Simulation summary

Within rev-vdW-DF2, the reaction Ir(EtCp)* + O* → Ir* + cyclo[C(CH2CH3)(O)CHCHCHCH]* on Ir(111) (remark: this method puts whole depositions too far uphill) is found to have a reaction energy at infinite separation of the adsorbed species of 1.10 eV. Within RPBE//rev-vdW-DF2, the surface reaction RuO2_ads → RuO_ads + O_ads on Ru(0001) with 15.7 × 10¹⁴ cm⁻² of preadsorbed Si (A = 1.02 nm²) (remark: this method puts whole depositions too far uphill; the layer is metastable) is found to have a reaction energy at infinite separation of the adsorbed species of -0.35 eV. The reaction ZnEt2 → C4H9Zn* + H* (by C-H scission; ZnEt2 = diethylzinc) at a full inhibitor layer of (dimethylamino)trimethylsilane (bound by SiMe3(NMe2) → SiC5H14N* + ½ H2; 2.0 per nm²) on clean Mo(110) (supercell area of 1.54 nm²) was studied in rev-vdW-DF2//r²SCAN+rVV10 (remark: not checked against measurements; other bonds change too; the inhibitors move aside, over an unknown barrier), where its reaction energy from the separated reactants to the adsorbed products equals -2.46 eV. Within optB88-vdW//rev-vdW-DF2, the reaction Ti(CH3C(CH2)CH3)CpCl2* → TiCpCl2* + CH3C(CH2)CH3* on Al-terminated Al3Ti(110) (remark: this method puts whole depositions too far uphill) is found to have a reaction energy at infinite separation of the adsorbed species of -0.90 eV. The reaction O-[C4H12NSi]* + Hf(NEtMe)4 → O-Hf(NEtMe)3* + [C4H12NSi]NEtMe (Hf(NEtMe)4 = tetrakis(ethylmethylamido)hafnium) at a full inhibitor layer of bis(dimethylamino)dimethylsilane (bound by SiMe2(NMe2)2 + H* → SiC4H12N* + C2H7N; 2.1 per nm²) on OH-terminated amorphous SiO2 (4.1 OH nm⁻²) (supercell area of 1.45 nm²) was studied in ωB97M-V//r²SCAN+rVV10 (remark: not checked against measurements; one patch of a glass that a learned potential made; the slab has a lower form), where its reaction energy from the separated reactants to the adsorbed products equals -0.21 eV. Within r²SCAN+rVV10//rev-vdW-DF2, CH3NH2* → CH2NH2* + H* on Ni(111) (remark: not checked against measurements) is found to have a reaction energy at infinite separation of the adsorbed species of 0.16 eV.